{"formula": "trigonal Co3Al2Si", "sg": "#164", "case": "(10-12) surface", "xc": "DFT-r2SCAN", "WF [eV]": 4.81}